Computed values

With DD-PBE0 on HSE06 geometries, we obtain for Al on Hf's site next to W on Hf's site in HfZrO4 in Pc (polar orthorhombic phase, Hf and Zr in alternate (001) planes, charge -1, spin 1, about C1 symmetry, nucleus: W with 7 O at 1.98 to 2.31 Å, part of the defect and with the most spin) (remark: transition-metal guests' couplings missed their lab check; much of the isotropic part may be the PAW potential's error; the PAW potential made test molecules' isotropic parts too large; the orbital term is left out, and may be large; the isotropic part lacks core polarization) a tungsten-183 isotropic HFCC of -198 MHz.
Calculations on Sr on Hf's site next to W on Hf's site in monoclinic HfO2 in P21/c (charge -2, spin 1, about C1 symmetry, nucleus: W with 7 O at 1.95 to 2.24 Å, part of the defect and with the most spin) with DD-PBE0 on HSE06 geometries (remark: transition-metal guests' couplings missed their lab check; much of the isotropic part may be the PAW potential's error; the PAW potential made test molecules' isotropic parts too large; the orbital term is left out, and may be large; the isotropic part lacks core polarization) yield a tungsten-183 isotropic HFCC of -196 MHz.